{"formula": "LaPdCd", "sg": "#189", "case": "r2SCAN-optimized geometry", "xc": "PBEsol + Boltzmann transport with a constant relaxation time", "remark": "the same calculation in r2SCAN missed its lab check on Hall coefficients for a constant mean free path", "ordinary weak-field Hall coefficient at 295 K (negative if electron-like) (field along a) [×10⁻¹⁰ m³/C]": -3.90, "ordinary weak-field Hall coefficient at 295 K (negative if electron-like) (field along c) [×10⁻¹⁰ m³/C]": -1.95, "ordinary weak-field Hall coefficient at 295 K (negative if electron-like) (averaged over directions) [×10⁻¹⁰ m³/C]": -3.25}
{"formula": "O vacancy near the SiO2/4H-SiC(11-20) interface", "case": "a-SiO2 side, 3.1 Å from interface 1, site with 2 Si nearest neighbors", "xc": "r2SCAN", "remark": "one site in one model; shallow levels aren't counted", "stable charge across the gap of 4H-SiC [e]": 0.00}
{"formula": "In2O3 (Ia-3) with Ge on 3.12% of the In sites (9.5×10²⁰ cm⁻³)", "case": "periodic array of neutral dopants, site beside 6 O, at the undoped r2SCAN lattice, site symmetry -3, no spin-orbit coupling", "xc": "LAK on r²SCAN geometries", "remark": "not checked against measurements; another form is close in energy, and other methods may prefer it", "band velocity relative to the undoped band's (corrected for the array's band folding, at the Fermi surface)": 0.99, "spectral weight kept by the unfolded band (at the Fermi surface) [%]": 97, "share of the band on Ge (at the Fermi surface) [%]": 2.4, "share of the band on the replaced atom before doping (at the Fermi surface) [%]": 1.8}
{"formula": "β-Ga2O3", "sg": "#12", "case": "C–vacancy complex (C(O)–Vac(O)), charge +2, at a 3-fold site of O and a 4-fold site of O, C1 symmetry, local vibrational mode: the only one", "xc": "RPBE at r²SCAN's lattice", "remark": "its lab check passed, but had no case like this; the structure may be metastable in r2SCAN; may lie within the host's longitudinal optical band", "harmonic wavenumber [cm-1]": 819}
{"formula": "surface reaction HCl(ads) → Cl(ads) + H(ads) on Al-terminated Al3Ta(110)", "xc": "harmonic transition-state theory on optB88-vdW//rev-vdW-DF2", "remark": "the same calculation in rev-vdW-DF2 missed its lab check on barriers", "log10 of the forward rate constant in s⁻¹ (200 °C)": 11.2, "log10 of the forward rate constant in s⁻¹ (300 °C)": 11.3, "log10 of the forward rate constant in s⁻¹ (400 °C)": 11.5, "log10 of the reaction probability per collision from the gas (300 °C)": -0.3}
{"formula": "2H-WS2 (space group P63/mmc) with V replacing 4.17% of the W atoms (7.7×10²⁰ cm⁻³)", "case": "bulk layered structure, periodically repeated neutral impurities, r2SCAN+rVV10 lattice of the pure host, spin-orbit coupling not included", "xc": "HSE06 on r²SCAN+rVV10 geometries", "remark": "not checked against measurements", "Fermi level below the valence band edge [eV]": 0.440, "Fermi level below the conduction band edge [eV]": 1.924}
{"formula": "aqueous cleavage of the Si-N bond of Si(OH)2-NH in the ring Si(OH)2NH(SiH2NH)2 (a cluster model of silicon nitride) by HF with H3O⁺", "case": "3 additional explicit water molecules, 1 M preassociated etchant, alternative associative pathway, not the lowest path found", "xc": "ωB97M-V/C-PCM//B3LYP-D4", "remark": "this method missed its lab check; rough, as a constrained structure stands in for a saddle; ωB97M-V's Si-N barriers are far below those from measured etch rates", "Gibbs energy barrier at 25 °C (largest rise from the reactants or any minimum reached first) [kJ/mol]": 16.0}
{"formula": "NiAs-type PtBi", "xc": "PBEsol", "remark": "not checked against measurements", "product ρλ of resistivity and mean free path (constant mean free path, along a) [×10⁻¹⁶ Ω m²]": 8.82, "product ρλ of resistivity and mean free path (constant mean free path, along c) [×10⁻¹⁶ Ω m²]": 12.3, "product ρλ of resistivity and mean free path (constant mean free path, averaged over directions) [×10⁻¹⁶ Ω m²]": 9.75}
{"formula": "3R-Ta2CS2", "case": "r2SCAN-optimized geometry", "xc": "HSE06", "remark": "without dispersion, so weakly bound layers or chains may lie too far apart", "ballistic conductance per area (across the (0001) plane) [×10¹⁵ S/m²]": 0.0811, "ballistic conductance per area (across the (10-10) plane) [×10¹⁵ S/m²]": 0.479, "ballistic conductance per area (across the (11-20) plane) [×10¹⁵ S/m²]": 0.483, "ballistic conductance per area (across the (10-11) plane) [×10¹⁵ S/m²]": 0.478}
{"formula": "hydroxylated m-HfO2(-111) slab with 2.3 singly coordinated and 2.3 bridge-bonded OH groups per nm² of surface", "case": "surface Hf atom (bonded to 6 O, and to N of the adsorbate; 1.8 Å below the adsorbate-free surface's top heavy atom) beside intact adsorbed HNMe2, surface coverage 0.76 nm⁻²", "xc": "HSE06 ΔSCF on r²SCAN+rVV10 geometries", "remark": "its lab check passed, but had no case like this; its calibration, in a metal, may not carry over; less sure for a transition metal in a compound", "core-level Hf 4f7/2 binding energy (from the vacuum level of the adsorbate-free surface, calibrated to one measured line) [eV]": 21.45}
{"formula": "Co(0001) (clean surface)", "case": "tricarbonyl(trimethylenemethane)ruthenium adsorbed on a full inhibitor layer of ethanol (bound by EtOH → C2H5O* + ½ H2; 5.4 per nm²), surface cell area 1.47 nm²", "xc": "optB88-vdW//r²SCAN+rVV10", "remark": "not checked against measurements", "molecular adsorption energy (negative if bound) [eV]": -0.48}
{"formula": "zinc-blende BP", "sg": "#216", "case": "substitutional Mo on the B site (Mo(B)), defect density 1e20 cm-3, +1 charge state, 2 unpaired spins, electron-phonon scattering not included", "xc": "r²SCAN + T-matrix and Boltzmann transport", "remark": "this method missed its lab check on dopants that give free carriers; leaves out scattering by the defect's spin or reorientation", "lattice thermal conductivity at 300 K (free paths limited by boundaries to 20 nm) [W/(m K)]": 25.0, "lattice thermal conductivity at 300 K (free paths limited by boundaries to 100 nm) [W/(m K)]": 51.5, "lattice thermal conductivity at 300 K (free paths limited by boundaries to 1000 nm) [W/(m K)]": 78.4}
{"formula": "the Al adatom on Al/Cu-terminated C2/m CuAl(20-1)", "case": "ideal cut, cell with β = 125°", "xc": "PBEsol + transition-state theory with r²SCAN vibrations", "remark": "the same calculation in r2SCAN missed its lab check on pure metals' adatoms; another, rearranged cut of this plane is lower; this ideal face wouldn't be stable in equilibrium", "log10 of the defect's own diffusion coefficient in cm²/s at 300 °C (along [0-10])": -7.9}
{"formula": "AlF3 + H → AlF2 + HF abstraction transition state in the gas phase", "case": "on the S = 1/2 spin surface", "xc": "ωB97X-D3(BJ)", "magnitude of the imaginary frequency [cm-1]": 804, "Al-H distance (additional bond between the two reactants) [Å]": 1.88, "Al-H Mayer bond order (additional bond between the two reactants)": 0.49, "total Hirshfeld charge on the first reactant's atoms [e]": -0.12, "net spin population on the first reactant's atoms": 0.76}
{"formula": "B-Nb2O5", "sg": "#15", "case": "substitutional As on the O site (As(O)), occupying 8f with 2 Nb neighbours at an average 1.94 Å", "xc": "r²SCAN with HSE06 band edges", "remark": "a lower state may be missing; such peaks were too low in GaN; this method missed its lab check on levels", "emission peak if radiative (hole capture at charge -1) [eV]": 2.23}
{"formula": "aqueous conversion of [Zn(C4H4O4)(H2O)5] (octahedral, singlet, ligand bound by 1 carboxyl O) to [Zn(C4H4O4)(H2O)4] (octahedral, singlet, ligand bound by 2 carboxyl O)", "case": "balanced by liquid water; ligand, in any protonation state: succinate", "xc": "ωB97M-V/SMD//B3LYP-D4 with 12 explicit outer waters and a learned potential's vibrations", "remark": "not checked against measurements; unsure by about 10 kJ/mol", "standard Gibbs energy change at 25 °C [kJ/mol]": 20.0}
{"formula": "gas-phase reaction Hf(NEtMe)4 → Hf(NHMe)(NEtMe)3 + C2H4", "xc": "r²SCAN-D4//PBE0-D3(BJ)", "remark": "not checked against measurements", "activation enthalpy at 298 K (one step) [kJ/mol]": 261.9}
{"formula": "an interstitial O2 molecule in amorphous In-Ga-Zn oxide (In:Ga:Zn = 5:1:3)", "case": "mean over sites beside voids", "xc": "HISS", "remark": "a learned potential made the glass; not checked against measurements, and a related check on crystals missed; the sites that gave a value needn't be typical", "effective correlation energy U [eV]": 0.46}
{"formula": "asymmetric 43.1° grain boundary (3 -15 5)/(13 -9 3) (Σ37) in fluorite NiSi2", "xc": "RPBE", "remark": "not checked against measurements", "grain boundary energy [J/m²]": 0.85}
{"formula": "the aqueous cleavage of the Si-Br bond of Si(SiH3)3-Br (a cluster model of silicon after a halogen's etch) by NH3", "case": "3 further explicit waters, etchant at 1 mol/L, associative path", "xc": "B3LYP-D4/C-PCM", "remark": "this method missed its lab check", "Gibbs energy rise at 25 °C (between the two points that set ωB97M-V's barrier) [kJ/mol]": 54.9}
{"formula": "a-InGaZnO4 at a low density of 5.24 g/cm³", "case": "O atom (of a hydroxyl; neighbours In at 2.14 Å (which has 6 O), In at 2.17 Å (5 O); H at 0.967 Å; 0.97 Å from the defect) at interstitial H (charge +1; as a hydroxyl; nearest metals In at 2.6 Å, In at 2.7 Å, Ga at 3.0 Å, Ga at 3.1 Å and Zn at 3.1 Å), 1 eV broadening applied, energy calibrant: measured ZnO peak", "xc": "LAK with a full core hole on r²SCAN geometries", "remark": "such values missed their lab check; a learned potential made the glass", "onset of the O K-edge absorption (where the cross-section reaches 0.25 Mb) [eV]": 532.75, "centroid of the O K-edge absorption (over 528 to 548 eV) [eV]": 538.97, "peak energy of the O K-edge absorption (1st of 4 peaks) [eV]": 534.6, "peak energy of the O K-edge absorption (2nd of 4 peaks) [eV]": 538.5, "peak energy of the O K-edge absorption (3rd of 4 peaks) [eV]": 541.0, "peak energy of the O K-edge absorption (4th of 4 peaks) [eV]": 547.2}
{"formula": "bare Si(001)-2×1 surface", "case": "reaction AsH2C(CH3)3(g) → AsHC(CH3)3* + H* (dissociative adsorption) at the two atoms of one dimer (bare Ge and bare Ge), 2.36 nm² supercell", "xc": "rev-vdW-DF2//r²SCAN+rVV10", "remark": "r2SCAN+rVV10 missed its lab check on barriers", "activation barrier (from the adsorbed state) [eV]": 0.77, "transition-state energy (relative to the separated reactants) [eV]": -0.45, "reverse barrier [eV]": 1.19}
{"formula": "1,3-dimethylimidazol-2-ylidene adsorbed on bare Cu(111)", "case": "molecularly adsorbed at 1.14 per nm²", "xc": "r²SCAN+rVV10", "remark": "this method missed its lab check", "adsorption energy (negative if bound) [eV]": -1.76}
{"formula": "[InCl(H2O)5]²⁺ in aqueous solution", "case": "octahedral coordination, spin singlet", "xc": "B3LYP-D4/C-PCM with no outer waters", "bond length from In to Cl [Å]": 2.402, "shortest bond length from In to water [Å]": 2.226, "longest bond length from In to water [Å]": 2.236}
{"formula": "an isolated pair of neutral K and Y atoms", "case": "lowest electronic state found, relative to the separate atoms", "xc": "scalar-relativistic MP2", "remark": "not checked against measurements", "interaction energy (2.6 Å apart) [eV]": 1.219, "interaction energy (2.8 Å apart) [eV]": 0.831, "interaction energy (3 Å apart) [eV]": 0.611}
{"formula": "decomposition of surface-bound CCCC to 2 surface-bound C2 fragments on aluminum/scandium-terminated Al3Sc(111)", "xc": "harmonic transition-state theory on RPBE//rev-vdW-DF2", "remark": "the surface itself rearranges", "log10 of the backward rate constant in s⁻¹ (300 °C, per site at unit coverages)": 1.3}
{"formula": "tetragonal (P42/nmc) HfO2 with Sc on 3.12% of the cation sites and F on 1.56% of the anion sites", "case": "stress-free, one quasi-random Hf31ScO63F cell", "xc": "HSE06", "remark": "the same calculation in r2SCAN+rVV10 missed its lab check; the tetragonal cell is distorted, and is tetragonal only on average; linear only in small fields; functionals disagree widely", "mean static permittivity (at fixed strain)": 27.2, "lowest principal static permittivity (at fixed strain)": 18.6, "middle principal static permittivity (at fixed strain)": 30.4, "highest principal static permittivity (at fixed strain)": 32.7}
{"formula": "supported Pt_4 cluster on bare MgO(100)", "case": "most stable 3D or vertical isomer", "xc": "r²SCAN+rVV10", "shortest Pt-Pt distance within the cluster [Å]": 2.51, "shortest distance to a surface O atom [Å]": 2.10, "net Bader charge on the cluster [e]": -0.74, "net Hirshfeld spin moment on the cluster [μB]": 1.8, "adhesion energy against the free cluster frozen in this shape (positive if bound) [eV]": 4.91}
{"formula": "perovskite-type SrTiO3 in which hafnium replaces 1 of the titanium atoms in 4 formula units", "case": "P1 film in (110) orientation, strained +2% along both in-plane directions, a ≤ b in the pseudocubic basis", "xc": "PBEsol", "remark": "not checked against measurements; for one orientation of the dopants; omits the quantum motion that keeps real SrTiO3 non-polar; includes local shifts around the defects", "mean polar displacement of Ti along a [Å]": 0.062, "mean polar displacement of Ti along b [Å]": 0.069, "mean polar displacement of Ti along c [Å]": 0.108}
{"formula": "hydrogen-passivated silicon (001) 2×1 surface at −1.5% strain parallel to the surface", "case": "reaction Si2H6(g) + H* → SiH3* + SiH4(g) (exchange with a surface group; the molecule's Si atom gives one of its own H atoms to the leaving group, and takes the surface's) at a surface Si atom, 2.29 nm² supercell", "xc": "ωB97M-V//r²SCAN+rVV10", "remark": "not checked against measurements", "adsorption energy before reaction (negative if bound) [eV]": -0.47, "reaction energy (from the separated reactants to the separated products) [eV]": -0.33, "reaction energy (from the separated reactants to the adsorbed products, before desorption) [eV]": -0.53, "desorption energy of the gaseous product [eV]": 0.21}
{"formula": "Br-adsorbed Au(100) (θ = 3.0 Br/nm², initially adsorbate-free surface)", "case": "1.34 nm² supercell", "xc": "r²SCAN+rVV10", "remark": "from a provisional projection", "mean Br-Au ICOHP (added Br bonded to 2 Au) [eV]": -1.54, "mean Br-Au bond order ICOBI (added Br bonded to 2 Au)": 0.27}
{"formula": "wurtzite GaN in which Be replaces 4.17% of the cations and O replaces 4.17% of the anions", "case": "zero stress, single Ga46Be2N46O2 SQS, monodomain state", "xc": "r²SCAN+rVV10", "remark": "not checked against measurements", "piezoelectric constant e33 [C/m²]": 0.85, "piezoelectric constant e31 [C/m²]": -0.30, "piezoelectric constant e15 [C/m²]": -0.21, "piezoelectric constant e31,f of a clamped film [C/m²]": -0.50}